Calculated properties

## bare wurtzite ZnO(10-10), reaction AlCl3 → AlCl2* + Cl* (dissociative adsorption), 1.34 nm² surface cell
r2SCAN+rVV10 results
zero-point vibrational energy (ZPVE) correction to the barrier from the adsorbed state: -0.01 eV
ΔZPE (separated reactants → transition state): 0.02 eV
zero-point correction to the adsorption energy of the unreacted molecule: 0.03 eV
zero-point energy correction to ΔE$_{rxn}$ (separated reactants → product): 0.03 eV

## interstitial Zn near the interface of amorphous SiO2 on amorphous InGaZnO4 (model 2), 0.7 Å into the amorphous SiO2 from interface 1, bonded to 4 O at charge +2, bonded to 4 O at charge 0
HSE06 hybrid DFT results
remark: one site in one model; this method missed its lab check
one third of the trace of the 115In hyperfine tensor A, atom with the most spin, charge state +1: 10270.2 MHz

## W at the coincidence interface of Ir(111) with N-terminated wurtzite AlN(000-1), one solute atom per 0.77 nm², matched at 4:3 surface cells, rotated by 30°, AlN strained by 1% and 1%
GGA-PBEsol results
remark: the same calculation in r2SCAN missed its lab check; an idealized interface, with no sites tried inside the AlN; the fracture surfaces are metastable
ΔW$_{sep}$ per solute atom (Rice-Wang), solute on the Ir fracture surface, negative for embrittlement: -0.13 eV

## amorphous In-Ga-Zn-O (In:Ga:Zn = 3:1:2), In atom (bonded to 5 O; 3.50 Å from the defect) at an O vacancy (charge +2; the missing O was bonded to 2 In, 1 Ga and 1 Zn; nearest metals In at 2.0 Å, Ga at 2.1 Å, In at 2.6 Å, Zn at 2.8 Å and Zn at 3.2 Å)
r2SCAN meta-GGA results
remark: such values missed their lab check, which had only other elements; a learned potential made the glass; includes a lasting rearrangement of the glass; the sign means little, as η is near 1
¹¹⁵In C_Q: -134 MHz
quadrupolar asymmetry parameter η$_{Q}$: 0.96

## interstitial O at the coincidence interface of Al-terminated θ-CuAl2(001) with N-terminated WC-type TaN(0001), one solute atom per 1.08 nm², matched at 3:15 surface cells, rotated by 15°, TaN strained by 0.1% and -3.7%
r2SCAN meta-GGA results
remark: not checked against measurements; an idealized interface, with no sites tried inside the TaN; the fracture surfaces are metastable; the host has moments that may be an artifact; the conductor would break within itself first
bulk-to-free-surface segregation energy of an interstitial solute, bulk CuAl$_{2}$ to CuAl$_{2}$ fracture surface (negative ⇒ segregation favoured): -0.74 eV

## amorphous InGaZnO$_{4}$ (a-InGaZnO$_{4}$), O atom (of those within 4 Å) whose 1s level changes most at interstitial H (charge -1)
LAK ΔSCF on r2SCAN geometries results
remark: not checked against measurements; a learned potential made the glass; without the cell's charged background, about 0.2 eV higher per unit of positive charge; some sites aren't minima in HSE06; some sites include a lasting rearrangement of the glass; most sites probably have a lower form
ΔE$_{B}$(O 1s) averaged over the 4 sites with a first coordination shell of 1 In and 2 Ga, measured from the mean O value in the film without defects: 0.31 eV
site-averaged O 1s CLS in 1 In + 1 Ga + 1 Zn coordination (5 sites, site BE minus mean O BE in the defect-free film): -0.35 eV

## reaction Ru(chd)(CO)3* → Ru(CO)3* + chd* on Ru(10-15) precovered with 11.8 H per nm², 1.69 nm² cell, chd: 1,3-cyclohexadiene
optB88-vdW//rev-vdW-DF2 results
remark: the same calculation in rev-vdW-DF2 missed its lab check on clean surfaces' barriers; the clean surface was searched harder than the layer; DFT didn't follow the whole path; it binds differently on the clean surface; the clean surface's value is doubtful
ΔE$_{TS}$ relative to the clean surface (gas-phase reference for both): 2.19 eV

## 2×1-reconstructed Si(001) with rebonded SB steps and no spectator adsorbates, reaction BH2* → BH* + H* (decomposition of an adsorbed fragment; the group's H moves to a surface Si atom that is three or more bonds from its site, and its B atom bonds to a surface Si atom that is two bonds from its site) at two neighbouring rebonded atoms at a step's foot (Si-BH2 and Si-H), surface cell area 4.73 nm²
RPBE//r2SCAN+rVV10 results
remark: r2SCAN+rVV10 missed its lab check on barriers; a bare dimer is flat rather than buckled in some state; a spin crossing wasn't calculated; its electronic state is in doubt; the steps were kept buckled, though a level form with spins is lower in some methods; the surface rearranged as it relaxed
energy barrier: 2.27 eV
ΔE‡_rev: 2.53 eV

## Cd-doped SiGe (F-43m, 6.25% of Si sites substituted, 1.5×10²¹ cm⁻³), periodically doped ordered alloy, neutral impurities, r2SCAN cell parameters from before doping, excluding SOC
TASK on r2SCAN geometries results
remark: not checked against measurements
host-core-aligned shift of the valence band maximum (VBM) with doping: 0.547 eV
valence-band-edge spectral weight after doping: 71 %
cadmium character of the valence band edge: 9.9 %
ΔE$_{CBM}$ (doped minus undoped, host cores aligned): 0.163 eV
CBM spectral weight: 94 %
Cd contribution to the conduction band minimum: 2.1 %

## reaction Pt(CH2CHCH2)2* → Pt(CH2CHCH2)(CH2CHCH)* + H* on Si-terminated PtSi(011) (axes b < a < c) precovered with 2.5 H per nm², 1.58 nm² surface supercell
optB88-vdW//rev-vdW-DF2 results
remark: the same calculation in rev-vdW-DF2 missed its lab check on clean surfaces' barriers; the barrier may be too low, as DFT didn't follow the whole path
activation energy from the adsorbed reactant: 0.94 eV
transition-state level on the energy profile, with the gas-phase reactant as zero: -2.85 eV
ΔE$_{TS}$ relative to the clean surface (gas-phase reference for both): 0.05 eV

## zinc-blende ZnSe (space group F$\bar{4}$3m), Fe$_{\mathrm{i}}$, q = +1, S = 3/2, without phonon–carrier scattering, n$_{def}$ = 1×10²⁰ cm⁻³
HSE06 (partly with r2SCAN force constants) + T-matrix and Boltzmann transport results
remark: the same calculation in r2SCAN missed its lab check on dopants that give free carriers; the defect's scattering is probably a little low; leaves out scattering by the defect's spin or reorientation
lattice thermal conductivity reduction at 300 K: 22 %
Δ(1/κ) at 300 K: 16 m K/kW

## α-quartz silica, Mg$_{\mathrm{Si}}$–Li$_{\mathrm{i}}$ center, most stable geometry for each charge state
HSEsol results
remark: not checked against measurements
ε(0/-1) − E$_{v}$: 1.94 eV
linear pressure coefficient of ε(0/-1) − E$_{VBM}$: 0 meV/GPa
∂(E$_{CBM}$ − ε(0/-1))/∂P: 104 meV/GPa

## ordered ZnSe$_{0.25}$S$_{0.75}$ (space group P$\bar{4}$3m), H$_{\mathrm{Se}}$, ordered alloy
DD-RSH-CAM results
r$_{min}$(H–Zn), charge state q = +1: 1.81 angstrom
off-center displacement of H (charge state +1): 0.62 angstrom
r$_{min}$(H–Zn), charge state q = -1: 1.69 angstrom
off-center displacement of H (charge state -1): 1.21 angstrom

## OH adsorbed on Ni-terminated δ-Ni2Si(100) (axes b < a < c) precovered with 15.3 Si per nm², 1.05 nm² cell
rev-vdW-DF2 results
net Bader charge of the adsorbate: -0.82 e
ΔWF on adsorption: -0.16 eV
harmonic ν$_{max}$ of the adsorbate: 3681 cm-1

## amorphous Al2O3 on amorphous In3GaZn2O8, O atom (bonded to 2 Al at 1.72 to 1.73 Å and 1 In at 2.24 Å; 2.9 Å from the defect's centre; 0.6 Å into the amorphous In3GaZn2O8 from the interface) at an O vacancy (charge 0; 1.2 Å into the amorphous Al2O3 from the interface) in a stack
PBEsol ΔSCF on HSE06 geometries results
remark: atoms' shifts narrowly missed their lab check; one small model of the interface
O 1s BE shift vs. the same atom without the defect: -0.16 eV
initial-state contribution to the O 1s core-level shift relative to the same atom without the defect: 0.00 eV
final-state contribution to the O 1s core-level shift relative to the same atom without the defect: -0.16 eV

## vacant Ga site near the interface of pseudomorphic Al$_{0.5}$Ga$_{0.5}$N on GaN(0001), 6.2 Å into the GaN from interface 1 (Ga-face (0001) GaN against Al$_{0.5}$Ga$_{0.5}$N), site bonded to 4 N
HSE06 hybrid DFT results
remark: one site in one model
total spin magnetic moment (q = -2): 1 μB
shortest N–N internuclear distance across the vacancy with defect charge q = -2: 3.47 angstrom
Hirshfeld spin on the main spin-bearing atom, N, q = -2: 0.74 μB

## Al3Sc (space group Pm-3m), free-standing 0.71 nm thick (111) film, 3 atomic layers, with 3.5 F atoms/nm² adsorbed in an ordered layer on the top face, 300 K, current along [10-1]
RPBE on rescaled r2SCAN geometries results
remark: not checked against measurements; for the clean film: very sensitive to the Fermi level
ballistic conductance relative to the clean film along the same crystal direction: 0.885

## β-Si$_{3}$N$_{4}$(0001) surface terminated with 6.0 NH$_{2}$ and 6.0 NH per nm², band of the symmetric Si-N stretch of NH bonded to two Si (mixed with the motion of the slab's own bonds; bend of SiH bonded to two Cl and N; one mode per cell) at the reacting site after the step N-H* + SiHCl3 → N-SiHCl2* + HCl, 1.5 nm² supercell
GGA-PBEsol results
remark: the product may have lower forms
d$_{avg}$ of the bonds involved in the stretching mode: 1.731 angstrom

## an SnS-type monolayer of PbSnSeTe (Sn and Te above, Pb and Se below), relaxed from a polar start
HSE06 on r2SCAN+rVV10 geometries results
remark: not checked against measurements
2D electric polarization in the plane of the sheet: 121 pC/m
ΔV (vacuum above minus vacuum below): -0.542 V
effective charge per metal atom averaged over the polar displacement: 5.5 e

## amorphous ternary oxide containing indium and gallium in a mole ratio of 2 to 1, O atom (bonded to 3 In and 1 Ga at 1.96 to 2.19 Å), pristine structure from quench run 4
HSE06 on r2SCAN geometries results
remark: such values missed their lab check; a learned potential made the glass
electric quadrupole coupling constant C_Q of the O-17 nucleus: 1.86 MHz

## tetragonal germania, Sc$_{\mathrm{Ge}}$, charge 0, spin 1/2, about Cs symmetry, nucleus: Ge with 6 O at 1.88 to 1.91 Å, 4.32 Å from the atom with the most spin, mean of 2 alike
DD-PBE0 on HSE06 geometries results
⁷³Ge NQCC (eQV_zz/h): 16.2 MHz
net unpaired spin inside the atomic Voronoi polyhedron: 0.000 electrons

## amorphous ternary oxide containing gallium and zinc in a mole ratio of 1 to 5, O atom (bonded to 1 Ga and 2 Zn at 1.83 to 1.96 Å), pristine structure from quench run 4
HSE06 on r2SCAN geometries results
remark: such values missed their lab check; a learned potential made the glass
electric quadrupole coupling constant C_Q of the O-17 nucleus: 4.95 MHz

## substitutional N at the O site near the interface between SiO$_{2}$ and the polar faces of 4H-SiC, 0.9 Å into the amorphous SiO$_{2}$ from interface 1, the Si face (0001) of 4H-SiC against SiO$_{2}$, site bonded to 2 Si
HISS results
remark: one site in one model; the same calculation in HSE06 missed its lab check
trap energy E$_{T}$ − E$_{V}$ for the 0/-1 transition, with E$_{V}$ of 4H-SiC: 1.48 eV

## amorphous In-Ga-Zn-O (In:Ga:Zn = 3:2:1), O atom (bonded to 1 In, 1 Ga and 1 Zn; 3.44 Å from the defect) at an O vacancy holding one H (charge -1; as H on metal; the missing O was bonded to 2 In, 1 Ga and 1 Zn; nearest metals Ga at 2.1 Å, In at 2.1 Å, Zn at 2.5 Å, In at 2.5 Å and In at 3.6 Å)
LAK on r2SCAN geometries results
remark: such values missed their lab check; a learned potential made the glass; metals trap two of the electrons, and in HSE06 such forms are almost never as stable as charge +1; includes a lasting rearrangement of the glass
electric quadrupole coupling constant C_Q of the O-17 nucleus: 4.90 MHz

## 4H-silicon carbide (space group P6$_{3}$mc), B$_{\mathrm{C}}$–P$_{\mathrm{C}}$ center, 4H polytype, charge +1, spin 1/2, on the quasi-cubic site of C and the quasi-cubic site of C, about C1 symmetry, nucleus: C with 4 Si at 1.85 to 1.90 Å, 3.1 Å from the atom with the most spin
r2SCAN on HSE06 geometries results
remark: in a test radical the isotropic part was over 25% off the all-electron value
carbon-13 contact hyperfine coupling: 8.29 MHz
anisotropic ¹³C HFC A$_{aniso}$ (A∥ = A$_{iso}$ + 2A_aniso): 4.32 MHz

## bare Mo(110) surface, surface Mo atom (bonded to H and 10 Mo, and to C of the adsorbate; 0.1 Å above the adsorbate-free surface's top heavy atom; one of 2 alike) beside reacted SiH2(NEt2)2 (split into C8H21N2Si (on Mo) and H (on Mo)), adsorption density 0.65 nm⁻²
PBEsol ΔSCF on r2SCAN+rVV10 geometries results
remark: its lab check passed, but had no case like this; other products may be lower
Mo 3d5/2 core-level binding energy (CLBE, Fermi-level reference, aligned to one measured peak): 227.80 eV
binding energy offset of the molybdenum 3d5/2 photoemission peak from the substrate's own peak: -0.09 eV

## Ru/o-Hf$_{0.5}$Zr$_{0.5}$O$_{2}$/Ru stack in short circuit ((111)-oriented Pca2_1 film, (0001)-oriented metal), 6 cation planes thick, ordered alloy, hcp Ru strained to fit the film, abrupt single-domain model, polarization counted from cubic fluorite, with Mg in place of all the outermost cations and 1 O removed for each outermost cation at its top interface, polarized toward the top interface
r2SCAN+rVV10 results
remark: not checked against measurements
n-type Schottky barrier shift at the top interface with respect to the stoichiometric case: 0.23 eV

## post-reactive complex for ReCl$_{5}$ + Si$_{2}$H$_{6}$ → Re(SiH$_{3}$)Cl$_{4}$ + SiH$_{3}$Cl (silylation, gas phase), triplet state
PW6B95-D3(BJ)//ωB97X-D3(BJ) (ωB97X-V for some structures) results
remark: not checked against measurements; strong spin-orbit coupling is left out
H(298 K) − ΣH(free reactants, 298 K): -85.4 kJ/mol

## short-circuited VN(111)/Hf$_{0.5}$Zr$_{0.5}$O$_{2}$(001)/VN(111) capacitor with a polar Pca2_1 film and N-terminated electrodes, abrupt monodomain MFM stack, ordered alloy of 8 cation layers, rs-VN strained to the ferroelectric's lattice, P with respect to cubic fluorite
RPBE on r2SCAN+rVV10 geometries results
remark: the same calculation in r2SCAN+rVV10 missed its lab check; an electrode reconstructed; sensitive to spin; includes any change in the interface's bonding
Φ$_{n}$(P away from electrode) − Φ$_{n}$(P toward electrode): -1.43 eV

## zinc-blende gallium antimonide (space group F$\bar{4}$3m), vanadium replacing Ga, total magnetic moment 2 μB for q = 0 and 3 μB for q = -1
HSE06 + one-dimensional multiphonon theory results
remark: other routes probably dominate; such values missed their lab check badly, and real capture can be far faster
hole capture cross section by direct multiphonon emission at 300 K for the defect in charge state -1: 4.8e-18 cm²
hole capture cross section by direct multiphonon emission at 150 K for the defect in charge state -1: 1.2e-20 cm²
hole capture cross section by direct multiphonon emission at 450 K for the defect in charge state -1: 6.6e-17 cm²
direct multiphonon hole capture coefficient at 300 K for the defect in charge state -1: 8.4e-11 cm³/s
activation energy of the hole capture cross section near 300 K for charge state -1: 0.19 eV

## bare, unpassivated ($\bar{1}$11) surface of the monoclinic polymorph of HfO$_{2}$, I atom (in I3Ti; bonded to Ti, and to 2 Hf of the surface) of reacted TiI4 (split into I3Ti (on Hf and O) and I (on Hf)), adsorption density 0.76 nm⁻²
HSE06 ΔSCF on r2SCAN+rVV10 geometries results
remark: its lab check passed, but had no case like this; other products may be lower
I 3d5/2 BE (vs. E$_{vac}$ of the adsorbate-free surface, one-point calibration to experiment): 624.84 eV

## gas-phase reaction ScBrF$_{2}$ + HF → ScF$_{3}$ + HBr
PBE0-D3(BJ)//ωB97X-D3(BJ) results
remark: the same calculation in ωB97M-V missed its lab check on transition metals' reaction enthalpies
reaction enthalpy ΔH$_{r}$ (298 K): -10.2 kJ/mol